Calculated properties

ScInN2 (space group R-3m), (11-20) surface, 8.1 Å film by DFT-PBEsol => electron affinity 3.96 eV
InSbTe<sub>3</sub>, freestanding sheet by vdW-DF-cx (remark: doubtful) => electron affinity 5.02 eV
GeSiO4 (space group P21/c), (001) surface, 9.4 Å film by DFT-PBEsol => electron affinity 4.59 eV
rock-salt LiF(110) surface, thickness t = 9.9 Å by DFT-PBE => electron affinity 1.04 eV [experiment: LiF (Fm-3m): electron affinity 1 eV (nanostructure, 15 nm nanocrystalline film on Si(001), not epitaxial, (e)]
InAlSb2 (space group R3m), (11-20) surface, 11.2 Å film by DFT (LDA) => electron affinity 4.37 eV
rhombohedral AgLiCl<sub>2</sub>(10-10) surface (space group R-3m), thickness t = 4.3 Å by HSE06@PBE => electron affinity 3.37 eV
PbF4 (space group I4/mmm), sheet, 2 layers by PBE+D3 => electron affinity 8.07 eV
orthorhombic Sn<sub>3</sub>ZnO<sub>4</sub> (space group Pmm2), freestanding sheet, 2-layer slab by DFT (LDA) (remark: doubtful) => electron affinity 3.60 eV